{"formula": "PtRhTe6", "sg": "R-3, #148", "xc": "r2SCAN+rVV10", "density of states at the Fermi level [per eV per atom]": 0.42}
{"formula": "Cs4Tc6S13", "sg": "C2/c, #15", "xc": "r2SCAN+rVV10 shifted to the HSE06 gap", "long-wavelength limit of the optical refractive index n∞": 2.84, "electronic contribution to the dielectric constant": 8.05, "589 nm refractive index": 3.55, "long-wavelength birefringence": 0.108, "optical birefringence at 589 nm": 0.408, "threshold energy for direct absorption of 1 per micrometer [eV]": 1.76}